Simulation summary

Compound & Case & Theory & Remark & Result \\
\hline
thermal ALD of MoSi2 on Si-terminated tetragonal MoSi2(112) from MoI4, then SiCl4, then H2 & doses: 10 Pa for 2 s then 100 Pa for 10 s then 100 Pa for 10 s, with 5 s purges & a mean-field microkinetic model on r2SCAN+rVV10//rev-vdW-DF2 (worse than guessing on published processes) & this model missed its lab check; growth from the precursor alone may be false; unlimited, CVD-like growth from an endless supply of gas, off the film's composition, with solid MoI2 favoured & net Mo loading per cycle at T = 400 °C 3.5 atoms/nm²; net Si loading per cycle at T = 400 °C 0.00 atoms/nm² \\
molybdenum thermal ALD on the Mo(110) surface by alternating MoF$_5$ and Zn(C$_2$H$_5$)$_2$ pulses & doses: 10 Pa for 2 s then 100 Pa for 10 s, with 5 s purges & a mean-field microkinetic model on rev-vdW-DF2 (worse than guessing on published processes) & this model missed its lab check; no growth of Mo, with solid C favoured; that may be false, as this functional puts deposition too far uphill & net Mo loading per cycle at T = 200 °C 0.00 atoms/nm²; net Mo loading per cycle at T = 300 °C 0.00 atoms/nm²; net Mo loading per cycle at T = 400 °C 0.00 atoms/nm² \\
thermal ALD of Mo$_3$Si on Si-terminated Mo$_3$Si(110) using MoCl$_5$ and then SiH$_2$I$_2$ & doses: 10 Pa for 2 s then 100 Pa for 10 s, with 5 s purges & a mean-field microkinetic model on RPBE//rev-vdW-DF2 (worse than guessing on published processes) & this model missed its lab check; some by-products' volatility is assumed; no growth of Mo3Si; that may be false, as this functional puts deposition too far uphill; the amount may depend on the film's assumed reach; not yet steady & net Mo loading per cycle at T = 100 °C 0.00 atoms/nm²; net Si loading per cycle at T = 100 °C -0.0052 atoms/nm² \\